First-principles data

NbGa₃/c-BN(110) interface
functional: r2SCAN meta-GGA
specific interfacial energy: 3.62 J m⁻²